Within r2SCAN, Y2CS (R-3m) is found to have a conduction-band effective mass parallel to the ab plane of 0.17 m0 and an effective electron mass in the c direction of 0.22 m0. ordered TlIn₀.₅Al₀.₅Se₂ (C2) was studied in r²SCAN+rVV10, where its electron effective mass along a direction 6° from the reciprocal axis c* equals 0.21 m0, its m_e* (6° from [100]) equals 1.6 m0 and its electron effective mass along the b axis equals 1.9 m0. Within r²SCAN+rVV10, C13H9Cl2N5O2S (P-1) is found to have an effective mass of electrons at an angle of 10° to the crystallographic b axis of 4.9 m0, a conduction-band effective mass at 18° from [101] of 10 m0 and a conduction-band effective mass at 18° from [101̄] of 26 m0. Within r²SCAN+rVV10, C16H24N6O6S2 (P-1) is found to have an effective mass of electrons at an angle of 22° to the crystallographic b axis of 1.6 m0, an electron effective mass at 14° from the c axis of 3.0 m0 and an electron effective mass at 4° from the normal to the bc plane of 18 m0. CdTaSbO₆ (P3̄1c) was studied in r2SCAN, where its conduction-band effective mass parallel to the ab plane equals 0.37 m0 and its effective electron mass in the c direction equals 1.1 m0. Within r2SCAN, PdPtS₂ (Pmmm) is found to have an effective electron mass in the c direction of 0.66 m0, an electron effective mass along the b axis of 0.83 m0 and an electron effective mass along the a axis of 1.2 m0. Within r²SCAN+U+rVV10, CoMnBr₄ (C2/m) is found to have an electron effective mass along the b axis of 8.7 m0 and an effective electron mass in the c direction of 13 m0. Within r2SCAN, TlAg₂VS₄ (I4̄2m) is found to have a conduction-band effective mass parallel to the ab plane of 1.6 m0 and an effective electron mass in the c direction of 0.16 m0. Within r²SCAN+U, TlBiMn₂O₆ (R3) is found to have a conduction-band effective mass parallel to the ab plane of 0.91 m0 and an effective electron mass in the c direction of 1.2 m0. KCuFe₂Cl₈ (P3̄) was studied in r²SCAN+U+rVV10, where its conduction-band effective mass parallel to the ab plane equals 12 m0. Within r2SCAN, Na2ZnCl2F2 (C2/m) is found to have an electron effective mass along the b axis of 0.39 m0, a conduction-band effective mass at 10° from [101̄] of 0.48 m0 and a conduction-band effective mass at 27° from [101] of 0.53 m0. Experimentally, CuInTe2 (I-42d) has an electron mass of 0.16 m_e (single crystal, density-of-states, from transport analysis, carrier concentration and mobility) and an electron mass of 0.155 m_e (density-of-states, donor degeneracy factor 1/2 assumed, carrier concentration vs temperature). copper indium ditelluride (I4̄2d) was studied in r²SCAN+rVV10, where its conduction-band effective mass parallel to the ab plane equals 0.061 m0 and its effective electron mass in the c direction equals 0.073 m0.